Relaxed structures from a DFT study of gaseous Co(CO)2(NO)(SMe2); name: dicarbonyl(dimethyl sulfide)(nitrosyl)cobalt

They can include metastable forms and fragments. An ion may have rearranged or come apart. Learned potentials proposed many of the starting structures.

The neutral form of Co(CO)2(NO)(SMe2) (4 C, 1 Co, 6 H, 1 N, 3 O and 1 S atoms, singlet), relaxed in ωB97X-D3(BJ):
16
pbc="F F F"
Co 0.706 -1.121 -0.537
C -0.08 -2.739 -0.169
O -0.532 -3.756 0.083
C 0.765 -1.091 -2.372
O 0.845 -1.068 -3.51
N 2.061 -0.616 0.364
O 2.979 -0.25 0.997
C -0.384 1.927 -0.521
S -1.063 0.308 -0.148
C -1.126 0.412 1.643
H -1.085 2.715 -0.208
H -0.243 1.979 -1.609
H 0.588 2.055 -0.026
H -1.478 -0.56 2.013
H -1.829 1.197 1.954
H -0.123 0.607 2.047

The cation of Co(CO)2(NO)(SMe2) (4 C, 1 Co, 6 H, 1 N, 3 O and 1 S atoms, charge +1, doublet), relaxed in ωB97X-D3(BJ):
16
pbc="F F F"
Co 1.051 0.922 -0.402
C -0.178 0.861 -1.931
O -0.951 0.768 -2.744
C 0.469 2.599 0.378
O 0.135 3.578 0.821
N 2.649 1.04 -1.216
O 3.567 1.48 -1.716
C 0.117 -2.2 0.217
S 0.163 -0.619 1.072
C -1.586 -0.272 1.292
H 1.154 -2.484 -0.006
H -0.325 -2.952 0.884
H -0.462 -2.131 -0.714
H -1.67 0.698 1.8
H -2.023 -1.048 1.936
H -2.11 -0.24 0.328

The anion of Co(CO)2(NO)(SMe2) (4 C, 1 Co, 6 H, 1 N, 3 O and 1 S atoms, charge -1, doublet), relaxed in ωB97X-D3(BJ):
16
pbc="F F F"
Co 0.553 -1.172 -0.724
C 0.075 -2.832 -0.364
O -0.208 -3.945 -0.158
C 0.563 -1.228 -2.49
O 0.617 -1.302 -3.651
N 1.961 -0.436 0.196
O 2.248 0.499 0.926
C -0.375 1.949 -0.375
S -1.024 0.305 -0.047
C -0.935 0.346 1.748
H -1.02 2.727 0.066
H -0.35 2.067 -1.467
H 0.649 2.021 0.019
H -1.294 -0.628 2.105
H -1.571 1.148 2.159
H 0.112 0.481 2.057

The neutral form of Co(CO)2(SMe2) (4 C, 1 Co, 6 H, 2 O and 1 S atoms, doublet), relaxed in ωB97X-D3(BJ):
14
pbc="F F F"
Co 0.947 1.374 0.149
C 2.641 1.239 -0.44
O 3.731 1.175 -0.798
C 0.34 2.62 1.295
O -0.022 3.424 2.031
C 0.142 -1.676 -1.002
S -0.54 -0.043 -0.685
C -1.829 -0.476 0.491
H -0.627 -2.335 -1.43
H 0.544 -2.117 -0.079
H 0.959 -1.546 -1.724
H -2.334 0.458 0.77
H -2.554 -1.162 0.029
H -1.398 -0.935 1.392

The cation of Co(CO)2(SMe2) (4 C, 1 Co, 6 H, 2 O and 1 S atoms, charge +1, triplet), relaxed in ωB97X-D3(BJ):
14
pbc="F F F"
Co 0.622 1.394 0.227
C 2.305 1.43 -0.773
O 3.26 1.426 -1.368
C 0.894 2.803 1.531
O 1.06 3.621 2.284
C 0.257 -1.753 -0.737
S -0.675 -0.215 -0.795
C -2.048 -0.58 0.311
H -0.369 -2.555 -1.152
H 0.56 -2.002 0.289
H 1.143 -1.629 -1.374
H -2.668 0.324 0.38
H -2.647 -1.388 -0.133
H -1.695 -0.875 1.308

The anion of Co(CO)2(SMe2) (4 C, 1 Co, 6 H, 2 O and 1 S atoms, charge -1, singlet), relaxed in ωB97X-D3(BJ):
14
pbc="F F F"
Co 0.908 1.374 0.099
C 2.55 1.4 -0.394
O 3.689 1.497 -0.668
C 0.506 2.637 1.187
O 0.331 3.53 1.933
C 0.084 -1.728 -0.987
S -0.474 -0.057 -0.573
C -1.85 -0.558 0.491
H -0.717 -2.315 -1.468
H 0.439 -2.254 -0.087
H 0.928 -1.609 -1.679
H -2.341 0.369 0.817
H -2.571 -1.194 -0.051
H -1.481 -1.092 1.38
